formula, system, method, remark, BE(Ru 3d5/2) relative to the Fermi edge with single-line experimental calibration [eV], Ru 3d5/2 chemical shift referenced to the substrate's own Ru 3d5/2 line [eV]
Ru(0001)-(1×1)-H with H in all fcc hollows, "surface Ru atom (bonded to 2 H and 9 Ru, and to Si of the adsorbate; level with the adsorbate-free surface's top heavy atom; one of 2 alike) beside intact adsorbed SiH2, coverage 0.99 × 10¹⁴ cm⁻²", PBEsol ΔSCF on r2SCAN+rVV10 geometries, "its lab check passed, but had no case like this; a bond of the surface opens", 279.77, -0.23